Computed values

Compound	Space group	System	Method	Remark	Ionization energy [eV]
rhombohedral SnSb₂S₂Te₂	R3̄m	(101̄1) slab, 10.6 Å thick film	r2SCAN	-	4.44
cubic ZrSiO₄	F4̄3m	(110) slab, 5.8 Å thick film	PBEsol	-	5.38
cubic cadmium oxide CdO	Fm3̄m	(001) slab, 21.5 Å thick film	r2SCAN	-	5.02
trigonal Cd₂HgS₂Se	P3m1	(112̄0) slab, 6.4 Å thick film	PBE	-	5.72
Sb₄Se₅S	-	ultrathin sheet	HSE03	-	6.01
HfZrS4	C2/m	sheet, 3 layers	r2SCAN+D3(BJ)	-	6.72
Cd2Zn3S4Se	R3m	(11-20) surface, 6.0 Å film	LDA	-	6.29
rhombohedral cadmium zinc telluride CdZnTe₂	R3m	(112̄0) slab, 6.8 Å thick film	PBE0@PBE	-	6.14
monoclinic GeSi₂N₄	P2₁/m	(010) slab, 4.4 Å thick film	PBEsol	-	5.95
hexagonal Na₃Bi	P6₃/mmc	(0001) slab, 14.4 Å thick film	PBEsol	-	2.83
GaAlAs2	-	(11-20) film, about 10 Å thick ({110} on the underlying cubic axes), with P for the outermost As	PBE	-	5.27
SnSSe	P3m1	sheet, 2 layers	HSE06	-	6.51
CsCaBr3	P63/mmc	(10-10) surface, 6.7 Å film	r2SCAN	-	6.43
B3 AlP	-	(110) slab, 17.4 Å thick film	TPSS	-	5.75
trigonal Ga₃P₂As	P3m1	(112̄0) slab, 5.8 Å thick film	HSE06@PBE	-	5.62
GeSb₂Se₂Te₂	-	V_Ge× defect in a sheet, supercell of 28 atoms	HSE06@PBE	doubtful	5.85